Calculated properties

- Zr3S4Se2, neutral Se vacancy in a sheet, 27-atom cell: MS2 (remark: doubtful) total magnetization of the cell 0.463 μ_B, largest local magnetic moment (spin contribution) 0.042 μ_B
- CsMoFeP2 (I-4m2): PET-OMat-S (machine-learned potential) compression modulus 36 GPa
- CNZr4 (010) (Cmmm), film 7.7 angstroms in thickness: DFT-PBE near-Fermi-level density of states (DOS, window half-width ≈ 0.2 eV) 0.822 states/eV per atom
- GeS, sheet: DFT-PBEsol electron affinity (EA) 3.50 eV
- BiSbSTe2 (R3m): PET-OMAD-S+D3(BJ) (machine-learned potential) arithmetic mean of the Voigt and Reuss shear moduli 23.84 GPa, Young's modulus E in the Hill approximation 61.59 GPa, stiffness matrix element C11 85.97 GPa, stiffness matrix element C12 29.47 GPa, stiffness matrix element C13 37.94 GPa, stiffness matrix element C33 63.10 GPa
- Cu4InGa3O8 (P2/m), neutral Cu vacancy (site 1 of 2), 32-atom cell, from the pure elements: r2SCAN+D3(BJ)-ATM defect formation enthalpy ΔH_f 1.26 eV
- CaNb4O16SrZr2 (C2): DFT-PBE orientationally averaged effective hole mass (harmonic average) 1.905 m₀, CaZrNb2O8–SrZrNb2O8 mixing energy (C2 endmembers as reference) 1.520 meV per atom
- silver copper iodide AgCuI2 (P3m1), (11-20) face, film 10.8 angstroms in thickness: hybrid DFT (HSE06) valence band maximum below the vacuum level 5.89 eV
- intermetallic SrAg2Sn2 (I4/mmm), neutral Sn vacancy, 25 atoms/cell: DFT-PBE near-Fermi-level density of states (DOS, window half-width ≈ 0.4 eV) 0.464 states/eV per atom
- AlGaPSb (11-20) (P3m1), film 8.2 angstroms in thickness: hybrid DFT (HSE06) calculated smallest direct gap 1.933 eV
- ordered In0.5Ga0.5Sb (Cm): PET-OMat-S (machine-learned potential) atomic volume 26.4 Å3/atom
- 4H-carborundum (10-10) (P63mc), 5.3 Å thick hydrogen-passivated film: PET-OMat-S (machine-learned potential) surface energy referenced to the bulk and molecular H2 -0.171 J/m^2
- hexagonal germanium oxide (0001), film 13.4 angstroms in thickness: DFT (r2SCAN) valence band maximum below the vacuum level 8.82 eV
- CoNiAl2 (P21), neutral Al-on-Ni antisite, 32-atom cell: DFT-PBEsol near-Fermi-level density of states (DOS, window half-width ≈ 0.4 eV) 0.623 states/eV per atom
- ClNZn2 (R3m): PET-OMAD-S+D3(BJ) (machine-learned potential) compression modulus 58 GPa
- Ni2TlS2 (I4/mmm), Fe substituting for Ni, 1 in 10: DFT-PBEsol ΔE_sub -0.25 eV